Formula & Space group & System & Method & Remark & Result \\
\hline
Sr2TiPbO6 & Amm2 & - & GGA-PBE & - & unit cell dimension a 8.091 Å; unit cell dimension b 5.913 Å; lattice parameter c 6.047 Å; ρ_calc 6.041 g/cm^3; mean nearest-neighbour distance 2.075 Å; min. Sr–1NN distance 2.568 Å \\
HfSi4V3 & Pm, no. 6 & - & rev-vdW-DF2 & - & average volume per atom 14.1 Å³/atom \\
InGaAsSb & P3m1 & +3% shear strain between [0001] and [1-100] & DFT-LDA & - & E(ε) − E(0) 1.867 meV/atom; shear stress component 0.721 GPa \\
InAl7P5As3 & Cm & - & r²SCAN & doubtful: it includes the strain energy of another functional's geometry & ΔHf -0.66 eV atom⁻¹ \\
RhNi2Ag & P3m1 & - & GGA-PBEsol & - & ΔHf 0.21 eV atom⁻¹ \\
cubic Br6K2Pt & - & - & PBE0@PBE & - & calculated Eg 2.78 eV \\
S3SeSn2 & P3m1, no. 156 & - & r2SCAN+D3(BJ) & - & average volume per atom 23.5 Å³/atom \\
Si3Sn & P3m1, no. 156 & +1.6% uniaxial strain along [11-20] & GFN1-xTB (tight binding) & - & E(ε) − E(0) 1.662 meV/atom; stress along the uniaxial loading direction (positive for tension) 1.396 GPa \\
tetragonal O3SnSr & - & +0.75% uniaxial strain along [001] & GGA-PBEsol & - & E(ε) − E(0) 0.493 meV/atom; stress along the uniaxial loading direction (positive for tension) 1.742 GPa \\
GeSi2 & P3m1, no. 156 & - & MS2 & doubtful: it includes the strain energy of another functional's geometry & ΔHf 0.03 eV atom⁻¹ \\
F7MnNiSr & C2, no. 5 & - & PBE+U & - & total magnetic moment per atom 0.20 μB per atom \\
MoSeTe3W & P3m1, no. 156 & -0.5% biaxial strain in the (0001) plane & rev-vdW-DF2 & - & conduction-band effective mass 0.48 mₑ \\